Calculated properties

r²SCAN run on Ba2Pt2InSn3 (space group Cm) finished: zz component of the In electric-field-gradient tensor in its principal axis system = 8.42 ×10²¹ V/m², indium electric field gradient (EFG) asymmetry parameter = 0.02, magnitude of e²qQ/h at the In site = 157 MHz, highest ν_NQR(In) = 26.2 MHz
r²SCAN run on ScTi3Ir4 (space group P4/mmm) finished: intraband plasma frequency = 4.72 eV, root-mean-square Fermi velocity = 3.76 ×10⁵ m/s, bulk resistivity × electron mean free path = 10.1 ×10⁻¹⁶ Ω m², minimum plasma energy ħω_p = 3.75 eV, largest principal plasma frequency = 6.22 eV, ρλ product along the best axis = 5.72 ×10⁻¹⁶ Ω m²
r2SCAN+rVV10 shifted to the HSE06 gap run on NpICl3 (space group P21/m) finished: calculated optical absorption onset relative to Eg = 0.01 eV, photon energy at which the direct absorption coefficient reaches 10 μm⁻¹ = 2.77 eV, α at 589 nm (direct transitions only) = 2.4 per μm, photovoltaic efficiency limit of a 0.5 μm film from direct optical transitions = 20.7 %
r²SCAN run on SrIr2Al10 (space group Cmcm) finished: ε2 at 3 eV excluding the intraband (Drude) term = 19, ε2 at 5 eV excluding the intraband (Drude) term = 8.9
r2SCAN+rVV10 run on Ag3PuCl8 (space group C2/m) finished: mean Ag Bader volume = 18.3 Å³, mean Pu Bader volume = 17.8 Å³, mean Cl Bader volume = 28.4 Å³
r2SCAN+rVV10 run on VHBrCl6 (space group P1) finished: electron DOS mass mde = 13 m_e, conduction-band effective DOS at 300 K = 1.2e+21 cm^-3, CB1–CB2 separation within the CBM spin channel = 0.00 eV, hole effective mass = 3.3 m_e, hole density-of-states effective mass = 7.4 m_e, effective density of states in the valence band at 300 K = 5.1e+20 cm^-3
HSE06 run on MnTcO4F (space group C2/m) finished: maximum magnitude of the atomic-sphere moment μ(Mn) = 4.09 Bohr magnetons
r²SCAN run on YZr2Ni9 (space group P4/mmm) finished: ΔHf = -0.34 eV atom⁻¹